{"formula": "L12 Ni3Ge", "sg": "#221", "case": "As incorporated on the Ge sublattice, doped with 12.5% arsenic", "xc": "PBEsol+DMFT", "highest long-lived on-site d-electron moment in the paramagnetic (PM) phase [Bohr magnetons]": 0.072, "largest instantaneous d-shell magnetic moment [Bohr magnetons]": 1.004}